1. hcp Co [P63/mmc, hexagonal], migration of the Mg_Co–V_Co pair: r2SCAN (remark: In r2SCAN this host's supercell distorts by itself, as its close-packed layers shift by about 0.02 Å into pairs, which gains about 0.3 eV) migration barrier (in all three dimensions) 0.95 eV, activation energy of diffusion 2.44 eV
2. ZrAs [Fm-3m]: r2SCAN nearest neighbours (Zr–As) 2.73 Å
3. scheelite-type CrSrO4, self-trapped hole: r2SCAN trapping energy 0.45 eV, level above valence band 1.12 eV, distortion energy 0.67 eV
4. Ta3B2 [P4/mbm], dilute Au solute: r2SCAN (remark: it replaces Ta) heat of solution at saturation 1.87 eV, change of volume -0.4 Å³ per solute atom
5. AlAuTe2 [Ibam, orthorhombic], Al_i defect: r2SCAN+rVV10 with HSE06 band edges (remark: further charges may be stable) transition level above valence band (+3/+2) 0.11 eV, transition level below conduction band (+3/+2) 1.29 eV, transition level above valence band (+2/+1) 0.52 eV, transition level below conduction band (+2/+1) 0.88 eV, transition level above valence band (+1/0) 1.37 eV, transition level below conduction band (+1/0) 0.04 eV
6. Ba4SrCa4 [I4/mmm], (110) surface, ending in Ba2Ca over SrCa2: r2SCAN surface energy 0.31 J/m²
7. InMgDy(11-21) surface [P-62m, hexagonal], MgIn termination above Dy and, on the other side, 2 In termination above 2 Dy: r2SCAN mean surface energy 1.11 J/m², mean tensile surface stress averaged over directions 0.7 N/m
8. HfGd2O5(0 0 1) surface [Cmcm, orthorhombic], Gd termination above O, from the bulk band edges: HSE06 ionization potential 4.78 eV